Computed values

[DFT-LDA] lutetium-doped wurtzite GaN (4.17% of cation sites), fully relaxed, one Ga₄₆Lu₂N₄₈ SQS, lowest unconstrained polarization switching pathway found for 48 f.u. (remark: not checked against measurements): switching barrier = 115.2 meV per formula unit
[r2SCAN meta-GGA] wurtzite AlN with Ca on 8.33% of the cation sites and Ti on 8.33% of the cation sites, stress-free, one quasi-random Al40Ca4Ti4N48 cell, uniform polarization reversal through the layered hexagonal structure (remark: not checked against measurements): switching barrier = 193.7 meV per formula unit, energy of the reversed state relative to the start, with the dopants left in place = 15.1 meV per formula unit, spontaneous polarization (half the charge switched along c) = 126.7 μC/cm²
[DFT-LDA] polar orthorhombic (Pca21) HfO₂ with Al on 12.5% of the cation sites and compensating vacancies on 3.12% of the O sites, zero stress, one Hf₂₈Al₄O₆₂ SQS supercell, coherent switching, oxygen moving across the cation planes, Pbcm pathway (remark: not checked against measurements; a more distorted form of the stress-free polar phase is lower): switching barrier = 161.5 meV per formula unit, energy of the reversed state relative to the start, with the dopants left in place = 13.2 meV per formula unit, spontaneous polarization (half the charge switched along c) = 81.7 μC/cm²
[HSE06 on r2SCAN+rVV10 geometries] polar orthorhombic (Pca21) HfO₂ with Al on 6.25% of the cation sites and compensating vacancies on 1.56% of the O sites, (001) film, -2% biaxial strain, Hf₃₀Al₂O₆₃ SQS cell, homogeneous polarization switching via Pbcm with O crossing the cation planes (remark: not checked against measurements): switching barrier = 155.1 meV per formula unit
[DFT-LDA] Ce-substituted Pca2₁ HfO₂, 6.25% of cation sites, fully relaxed, one Hf₃₀Ce₂O₆₄ SQS, lowest unconstrained polarization switching pathway found for 32 f.u. (remark: not checked against measurements): switching barrier = 55.7 meV per formula unit
[r2SCAN+rVV10] C-substituted Pca2₁ HfO₂, 6.25% of cation sites, fully relaxed, one Hf₃₀C₂O₆₄ SQS, lowest unconstrained polarization switching pathway found for 32 f.u. (remark: not checked against measurements): switching barrier = 53.7 meV per formula unit
[DFT (PBEsol)] polar orthorhombic (Pca21) Hf₀.₅Zr₀.₅O₂ with Y on 6.25% of the cation sites and compensating vacancies on 1.56% of the O sites, (111) film, +2% biaxial strain, Hf₁₅Zr₁₅Y₂O₆₃ SQS cell, homogeneous polarization switching via Pbcm with O crossing the cation planes (remark: not checked against measurements): switching barrier = 159.9 meV per formula unit, energy of the reversed state relative to the start, with the dopants left in place = -3.1 meV per formula unit, spontaneous polarization (half the charge switched along c) = 69.7 μC/cm²
[HSE06 on r2SCAN+rVV10 geometries] Ti-substituted Pca2₁ ZrO₂, 6.25% of cation sites, (001) film, +2% biaxial strain, Zr₃₀Ti₂O₆₄ SQS cell, homogeneous polarization switching via Pbcm with O crossing the cation planes (remark: not checked against measurements): switching barrier = 187.7 meV per formula unit
[DFT-LDA] polar orthorhombic (Pca21) HfO2 with Si on 6.25% of the cation sites, stress-free, one quasi-random Hf30Si2O64 cell, uniform polarization reversal through the tetragonal structure (remark: not checked against measurements; the tetragonal structure is distorted): switching barrier = 39.9 meV per formula unit, energy of the reversed state relative to the start, with the dopants left in place = 11.3 meV per formula unit, spontaneous polarization (half the charge switched along c) = 47.1 μC/cm²
[DFT-LDA] polar orthorhombic ZrO₂ (No. 29) with Y on 6.25% of cation sites, filling adjacent cation planes perpendicular to the b axis one after another, and compensating vacancies on 1.56% of O sites, Zr₃₀Y₂O₆₃ cell relaxed to zero stress, P reversal in 32 f.u., lowest-energy path obtained with no constraints imposed (remark: not checked against measurements): switching barrier = 13.8 meV per formula unit
[r2SCAN meta-GGA] polar orthorhombic (Pca21) Hf₀.₅Zr₀.₅O₂ with Co on 3.12% of the cation sites and compensating vacancies on 1.56% of the O sites, fully relaxed, one Zr₁₆Hf₁₅CoO₆₃ SQS, lowest unconstrained polarization switching pathway found for 32 f.u. (remark: not checked against measurements): switching barrier = 45.4 meV per formula unit
[DFT-LDA] polar orthorhombic (Pca21) Hf0.5Zr0.5O2 with Si on 6.25% of the cation sites, (111) film at -1% biaxial strain, one quasi-random Hf15Zr15Si2O64 cell, lowest unconstrained path found for polarization reversal in 32 formula units (remark: not checked against measurements; the path passes a structure below both polar states): switching barrier = 8.8 meV per formula unit
[HSE06 on r2SCAN+rVV10 geometries] polar orthorhombic (Pca21) HfO2 with La on 6.25% of the cation sites and compensating vacancies on 1.56% of the O sites, stress-free, one quasi-random Hf30La2O63 cell, uniform polarization reversal through the tetragonal structure (remark: not checked against measurements; the tetragonal structure is distorted): switching barrier = 62.1 meV per formula unit
[DFT-LDA] polar orthorhombic (Pca21) Hf₀.₅Zr₀.₅O₂ with Gd on 6.25% of the cation sites and compensating vacancies on 1.56% of the O sites, (111) film, +1% biaxial strain, Hf₁₅Zr₁₅Gd₂O₆₃ SQS cell, homogeneous polarization switching via the tetragonal phase (remark: not checked against measurements; the tetragonal structure is distorted): switching barrier = 41.2 meV per formula unit, energy of the reversed state relative to the start, with the dopants left in place = 16.4 meV per formula unit, spontaneous polarization (half the charge switched along c) = 49.0 μC/cm²
[DFT (PBEsol)] La,Y-codoped polar orthorhombic (Pca2_1) ZrO₂ with La on 3.12% and Y on 3.12% of the cation sites and compensating vacancies on 1.56% of the O sites, all stresses relaxed to zero, one SQS model Zr₃₀LaYO₆₃, homogeneous (not domain-wall) switching with polar and spacer layers swapped (remark: not checked against measurements): switching barrier = 36.9 meV per formula unit, energy of the reversed state relative to the start, with the dopants left in place = 17.5 meV per formula unit, spontaneous polarization (half the charge switched along c) = 48.0 μC/cm²
[DFT (PBEsol)] scandium-doped wurtzite GaN (50% of cation sites), (0001) film, equibiaxial strain +3%, one SQS realization (Ga₂₄Sc₂₄N₄₈), lowest unconstrained path found for polarization switching in 48 f.u. (remark: not checked against measurements): switching barrier = 28.5 meV per formula unit
[r2SCAN meta-GGA] yttrium-doped wurtzite GaN (33.3% of cation sites), (0001) film, equibiaxial strain +1%, one SQS realization (Ga₃₂Y₁₆N₄₈), lowest unconstrained path found for polarization switching in 48 f.u. (remark: not checked against measurements): switching barrier = 48.9 meV per formula unit
[HSE06 on r2SCAN+rVV10 geometries] Ce-substituted Pca2₁ Hf₀.₅Zr₀.₅O₂, 6.25% of cation sites, zero stress, one Hf₁₅Zr₁₅Ce₂O₆₄ SQS supercell, coherent switching, oxygen moving across the cation planes, Pbcm pathway (remark: not checked against measurements): switching barrier = 177.7 meV per formula unit
[r2SCAN meta-GGA] Pca2₁ HfO₂ with Y on 12.5% and Nb on 12.5% of the cation sites, no applied stress, one quasirandom Hf₂₄Y₄Nb₄O₆₄ supercell, single-domain homogeneous reversal by way of the T phase (P4_2/nmc) (remark: not checked against measurements): switching barrier = 46.8 meV per formula unit, energy of the reversed state relative to the start, with the dopants left in place = -3.2 meV per formula unit, spontaneous polarization (half the charge switched along c) = 50.9 μC/cm²
[r2SCAN meta-GGA] wurtzite GaN with Gd on 16.7% of the cation sites, (0001) film at -2% biaxial strain, one quasi-random Ga40Gd8N48 cell, uniform polarization reversal through the layered hexagonal structure (remark: not checked against measurements): switching barrier = 508.1 meV per formula unit, energy of the reversed state relative to the start, with the dopants left in place = 5.9 meV per formula unit
[DFT (PBEsol)] Ti-substituted Pca2₁ HfO₂, 6.25% of cation sites, (001) film, -2% biaxial strain, Hf₃₀Ti₂O₆₄ SQS cell, homogeneous polarization switching via the tetragonal phase (remark: not checked against measurements): switching barrier = 86.7 meV per formula unit, energy of the reversed state relative to the start, with the dopants left in place = 2.0 meV per formula unit, spontaneous polarization (half the charge switched along c) = 61.6 μC/cm²
[DFT (PBEsol)] indium-doped wurtzite Al₀.₈₃Sc₀.₁₇N (12.5% of cation sites), unstressed, one Al₃₄Sc₈In₆N₄₈ SQS, uniform polarity inversion across the flat-layer hexagonal state (remark: not checked against measurements): switching barrier = 160.9 meV per formula unit, energy of the reversed state relative to the start, with the dopants left in place = 2.6 meV per formula unit, spontaneous polarization (half the charge switched along c) = 121.0 μC/cm²
[DFT (PBEsol)] Sn-substituted Pca2₁ HfO₂, 3.12% of cation sites, no applied stress, one quasirandom Hf₃₁SnO₆₄ supercell, single-domain homogeneous reversal by way of the T phase (P4_2/nmc) (remark: not checked against measurements): switching barrier = 76.9 meV per formula unit, energy of the reversed state relative to the start, with the dopants left in place = 0.0 meV per formula unit, spontaneous polarization (half the charge switched along c) = 53.7 μC/cm²
[DFT-LDA] wurtzite Al0.83Sc0.17N with Ga on 16.7% of the cation sites, stress-free, one quasi-random Al32Sc8Ga8N48 cell, lowest unconstrained path found for polarization reversal in 48 formula units (remark: not checked against measurements): switching barrier = 79.7 meV per formula unit
[DFT (PBEsol)] polar orthorhombic (Pca21) ZrO₂ with Sr on 3.12% of the cation sites and compensating vacancies on 1.56% of the O sites, (001) film, +2% biaxial strain, Zr₃₁SrO₆₃ SQS cell, homogeneous polarization switching with polar and spacer layers interchanged (remark: not checked against measurements): switching barrier = 18.2 meV per formula unit, energy of the reversed state relative to the start, with the dopants left in place = 13.4 meV per formula unit, spontaneous polarization (half the charge switched along c) = 42.0 μC/cm²
[r2SCAN+rVV10] indium-doped wurtzite AlN (16.7% of cation sites), (0001) film, equibiaxial strain +3%, one SQS realization (Al₄₀In₈N₄₈), lowest unconstrained path found for polarization switching in 48 f.u. (remark: not checked against measurements): switching barrier = 79.9 meV per formula unit
[DFT (PBEsol)] Ga₀.₇₅Sc₀.₂₅N (wurtzite, compensated vacancies, cation sites 4.17% vacant, N sites 4.17% vacant), unstressed, one Ga₃₄Sc₁₂N₄₆ SQS, uniform polarity inversion across the flat-layer hexagonal state (remark: not checked against measurements; includes an atom's hop to another site): switching barrier = 256.6 meV per formula unit, energy of the reversed state relative to the start, with the dopants left in place = 5.1 meV per formula unit
[RPA@r2SCAN on r2SCAN+rVV10 geometries] ZnO (wurtzite), (0001) film with εxx = εyy = 0% in the film plane, all dipoles reversed together via the layered hexagonal structure (remark: not checked against measurements): switching barrier = 278.1 meV per formula unit
[DFT-LDA] Ce-substituted Pca2₁ HfO₂, 6.25% of cation sites, (001) film, -3% biaxial strain, Hf₃₀Ce₂O₆₄ SQS cell, homogeneous polarization switching via the tetragonal phase (remark: not checked against measurements): switching barrier = 61.2 meV per formula unit, energy of the reversed state relative to the start, with the dopants left in place = 3.3 meV per formula unit, spontaneous polarization (half the charge switched along c) = 61.4 μC/cm²
[r2SCAN+rVV10] polar orthorhombic (Pca21) ZrO2 with Ba on 3.12% of the cation sites and compensating vacancies on 1.56% of the O sites, (001) film at +1% biaxial strain, one quasi-random Zr31BaO63 cell, lowest unconstrained path found for polarization reversal in 32 formula units (remark: not checked against measurements): switching barrier = 33.1 meV per formula unit
[r2SCAN+rVV10] polar orthorhombic (Pca21) Hf₀.₅Zr₀.₅O₂ with Ga on 3.12% of the cation sites and F on 1.56% of the anion sites, no applied stress, one quasirandom Zr₁₆Hf₁₅GaO₆₃F supercell, single-domain homogeneous reversal by way of the T phase (P4_2/nmc) (remark: not checked against measurements): switching barrier = 52.2 meV per formula unit, energy of the reversed state relative to the start, with the dopants left in place = 10.9 meV per formula unit, spontaneous polarization (half the charge switched along c) = 50.4 μC/cm²
[HSE06 on r2SCAN+rVV10 geometries] 12.5% Ce-substituted polar orthorhombic ZrO₂ (Pca21) with layer-by-layer dopant filling of adjacent cation planes normal to a, stress-free Zr₂₈Ce₄O₆₄ supercell, uniform polarization switching through the Pbcm phase, oxygen passing through the cation planes (remark: not checked against measurements): switching barrier = 156.9 meV per formula unit